Simulation summary

Within HSE, Fe$_3$Ti$_2$Sc (#123) is found to have a density of states N(E) averaged over approximately E$_F$ ± 0.2 eV of 0.270 states/eV per atom.
Mo-site In (site 4 of 4) in Mo$_4$S$_7$Te (#156) (1 in 12) was studied in r²SCAN+rVV10 (remark: doubtful), where its total magnetic moment per cell equals 0.198 μ_B and its maximum local spin moment equals 0.041 μ_B.
SnNbTe$_3$Se (#6) was studied in rev-vdW-DF2, where its volume per atom equals 29.3 Å3/atom.
Within optB88-vdW, the (110) surface of V3Ir (Fm-3m) (6.3 Å film) is found to have a density of states N(E) averaged over approximately E$_F$ ± 0.2 eV of 1.238 states/eV per atom.
Within HISS, ditantalum silicide (#140) is found to have a density of states N(E) averaged over approximately E$_F$ ± 0.4 eV of 0.389 states/eV per atom.
a ScSr$_2$O$_3$Cl(100) slab (#129) (10.2 Å film) was studied in r²SCAN, where its conduction band minimum below the vacuum level equals 1.29 eV.
Within HSE12, Ga$_9$Ir$_2$Y$_3$ (#12) is found to have a density of states N(E) averaged over approximately E$_F$ ± 0.4 eV of 0.183 states/eV per atom.
NiIr$_4$ (#166) was studied in r²SCAN+rVV10, where its density of states N(E) averaged over approximately E$_F$ ± 0.4 eV equals 1.063 states/eV per atom.
Within PBEsol+DMFT, neutral interstitial B in Ir$_3$Mn (#139) (32-atom cell) is found to have a largest local d moment surviving at long times in the paramagnet of 2.352 μ_B and a maximum instantaneous local moment of a d shell of 2.933 μ_B.
Within GGA-PBEsol, Ga$_6$Ag$_5$Mg (#12) is found to have a heat of formation of -0.07 eV atom⁻¹.
cobalt(II) hexafluoroantimonate (#2) was studied in r²SCAN+rVV10, where its heat of formation equals -2.46 eV atom⁻¹.
A neutral Pd antisite on the Mg site in Pd$_9$HfMg$_2$ (#123) (48-atom cell, from the pure elements) was studied in r²SCAN+SOC (remark: doubtful: it includes the strain energy of another functional's geometry), where its E$_{form}$ equals 1.62 eV.